Calculations on a (010)-oriented surface of Zn2AgPd8 in #71 (10.3 Å thin film) with r2SCAN yield a calculated band gap of 0.00 eV.
With HSE06, we obtain for a (110)-oriented surface of InScFr2Cl6 in #225 (15.4 Å thin film) a calculated band gap of 4.04 eV.
Calculations on a (101)-oriented surface of MoW5 in #123 (12.0 Å thin film) with HSE06 yield a calculated band gap of 0.00 eV.
Calculations on a (001)-oriented surface of PdScP in #62 (3.7 Å thin film) with PBEsol yield a calculated band gap of 0.40 eV.